Computed values

| Formula | Symmetry | System | Theory | Substitutional energy [eV] |
|---|---|---|---|---|
| LaAg3Al2 | P6/mmm | In substituting for Al, 1 in 12 | DFT-PBEsol | 0.30 |